First-principles data

Q: What does DFT-r2SCAN give for cubic Sr2AlVO6 in #225?
A: The calculated Eg (direct) is 1.621 eV.

Task: estimate the HSE06+D3(BJ) result for rhombohedral InCl3 in #148 (P = 3 GPa).
Answer: calculated Eg (direct) 5.059 eV

Q: What does DFT-HSE06 give for monoclinic Na3Ag2AuF6 in #12 (biaxially strained by +1.6% in the (001) plane, cell otherwise fixed)?
A: The calculated Eg (direct) is 3.493 eV.

Q: What does PBEsol+U give for tetragonal AgCuZnSiSe4 in #82 ((100) biaxial strain, ε = +0.5%)?
A: The calculated Eg (direct) is 0.530 eV.